Computed values

Compound  Space group  Theory  Result
MnCr2VO6  No. 1  r²SCAN+U  volume 10.1 Å³/atom
V15Au  No. 47  r2SCAN meta-GGA  magnetic moment 0.01 μB/atom
MgCuAu2  No. 123  r2SCAN meta-GGA  unscreened plasma energy of free electrons 8.48 eV; least unscreened plasma energy over polarisations 7.78 eV; plasmonic quality −ε1/ε2 at 633 nm 1.5; sunlight absorbed by an opaque piece 20 %; daylight through a 10 nm film 35 %; width of hyperbolic range 0.00 eV
La2InSi2  No. 127  r2SCAN meta-GGA  unscreened plasma energy of free electrons 3.22 eV; least unscreened plasma energy over polarisations 3.02 eV; lowest plasmon 13.49 eV; sunlight absorbed by an opaque piece 45 %; daylight through a 10 nm film 20 %; width of hyperbolic range 0.00 eV
FeNi2Pt6  No. 69  r2SCAN meta-GGA  plasma frequency 6.49 eV; rms Fermi velocity 6.46 ×10⁵ m/s; resistivity times mean free path 8.53 ×10⁻¹⁶ Ω m²; lowest plasma frequency 5.79 eV; highest plasma frequency 6.85 eV; resistivity times mean free path along best axis 7.60 ×10⁻¹⁶ Ω m²
Na3PuBr6  No. 146  r²SCAN+U  magnetisation 0.18 T
ScPd6Ga2  C2/m  r2SCAN meta-GGA  interband ε2 (3 eV) 14; interband ε2 (5 eV) 6.8
La2Pd4Pt2Ge  No. 139  r2SCAN meta-GGA  states at the Fermi level per eV per atom of its element (La 5d) 0.21; states at the Fermi level per eV per atom of its element (La 4f) 0.047; states at the Fermi level per eV per atom of its element (Pd 4d) 0.20; states at the Fermi level per eV per atom of its element (Pt 5d) 0.26; states at the Fermi level per eV per atom of its element (Ge 4s) 0.007; states at the Fermi level per eV per atom of its element (Ge 4p) 0.52